Simulation summary

With r2SCAN, we obtain for YRh2Sn in I4/mmm an atomic volume of 18 Å3/atom.
Calculations on CdSnSeO6 in P312 with GW (G0W0 from r²SCAN) yield a calculated direct gap Eg,dir of 3.608 eV.
Calculations on Li2YLuS4 in I-4m2 with LDA yield a formation energy of -2.0 eV/atom.
Calculations on HfFe5 in F-43m with r2SCAN yield a formation energy of -0.1 eV/atom.